Calculated properties

r2SCAN gives the Sc/GaAs(001) contact an areal energy density of the interface of -3.27 J/m2.

r2SCAN predicts that K on BP(110) has an areal energy density of the interface of 0.938 J/m2.

r2SCAN predicts that Tb on ZnTe(110) has an areal energy density of the interface of -2.33 J/m2.

r2SCAN predicts that the FeGe/InP(110) contact has an areal energy density of the interface of 1.30 J/m2.

r2SCAN predicts that the PtGa₂/GaSb(001) contact has an areal energy density of the interface of 0.829 J/m2.

r2SCAN predicts that the Mo₂C/Ga₂AsP(001) contact has an areal energy density of the interface of 1.79 J/m2.

r2SCAN predicts that the NbB₂/AlGaAs₂(001) contact has an areal energy density of the interface of 1.43 J/m2.

r2SCAN gives the Ti₅Si₃/CdTe(001) contact an areal energy density of the interface of 0.668 J/m2.